Simulation summary

crystal; case; method; remark; segregation energy from bulk Si [eV]; impurity segregation energy (interface minus bulk NiSi2) [eV]; dopant-induced shift of the electron Schottky barrier [eV]
NiSi2(001) contact to Si(001) with selenium substituted for silicon at the interface; 0.84·10¹⁴ at./cm²; r2SCAN meta-GGA; "an idealized interface; this method failed its lab check"; -0.61; -0.73; -0.01